Simulation summary

With r²SCAN, we obtain for Li2CaRh (Fm-3m) a magnetic moment of 0.00 μB/atom.
Calculations on orthorhombic ZrP2 (Pnma) with r²SCAN+rVV10 yield a magnetic moment of 0.00 μB/atom.
Calculations on YPo (Fm-3m) with r²SCAN yield a magnetic moment of 0.00 μB/atom.
Calculations on triclinic Na2CaZrO4 (P1) with r²SCAN yield a magnetic moment of 0.00 μB/atom.
Calculations on trigonal Sm2ONCl (P3m1) with r²SCAN (remark: 4f moments left out) yield a magnetic moment of 0.00 μB/atom.
With r²SCAN+rVV10, we obtain for monoclinic Pb2Ge10Te11I2 (Cm) a magnetic moment of 0.00 μB/atom.
Calculations on monoclinic Zn2SeCl2 (C2) with r²SCAN+rVV10 yield a magnetic moment of 0.00 μB/atom.
With r²SCAN, we obtain for BaMo3Te3 (P63/m) a magnetic moment of 0.00 μB/atom.
Calculations on Y3Ag2Hg3 (P-62m) with r²SCAN+rVV10 yield a magnetic moment of 0.00 μB/atom.
Calculations on Cu2CdGeS4 (I-42m) with r²SCAN yield a magnetic moment of 0.00 μB/atom.
With r²SCAN+D4, we obtain for monoclinic AlSbI5 (C2) a magnetic moment of 0.00 μB/atom.
Calculations on tetragonal LuCu2Ge2 (I4/mmm) with r²SCAN yield a magnetic moment of 0.00 μB/atom.